Calculated properties

crystal	space group	case	theory	remark	result
YLaSi2O7	C2	-	GGA-PBE	-	lowest optical phonon at the zone centre (negative if imaginary) 63.53 cm⁻¹
Pb3SnTi2O9	P4mm	-	MACE-MPA-0 (machine-learned potential)	-	volume 15 Å³/atom
Pd2Ni2GeSi3	Pm	-2.4% biaxial strain in the (010) plane	MACE-MPA-0 (machine-learned potential)	-	volume 14 Å³/atom
F4Sn	I4/mmm, no. 139	+1.6% biaxial strain in (001), no Poisson relaxation	GGA-PBEsol	-	calculated smallest direct gap 3.388 eV
Sc4YN5	I4/mmm	-	PET-OMAD-S (machine-learned potential)	-	formation energy -2.0 eV/atom
HfO6Zr2	P-3m1, no. 164	-	GLLB-SC	-	calculated band gap 6.3 eV
GeSi3	R3m, no. 160	at 4 GPa	Tersoff (force field)	-	lowest optical phonon at the zone centre (negative if imaginary) 143.4 cm⁻¹
Ge5SiN8	F-43m	-3% biaxial strain in the (001) plane	PBE+D3(BJ)	-	calculated band gap 1.8 eV
AlLa2O6Ru	I4/m, no. 87	-	GGA-PBEsol	-	lattice constant a 5.417 Å; lattice constant c 7.815 Å; density 7.268 g/cm³; mean distance to the nearest neighbour 2.018 Å; shortest distance from Al to its first shell of neighbours 1.885 Å; longest distance from Al to its first shell of neighbours 1.891 Å
SSeSn2	Pmn2_1, no. 31	at 4 GPa	DFT-LDA	-	volume 23 Å³/atom
NaTl-type CdLi	-	-	GGA-PBE	without LO-TO splitting	highest zone-center phonon 315 cm-1
C5HfSi4	P3m1, no. 156	-	HSE06@PBE	-	calculated band gap 1.9 eV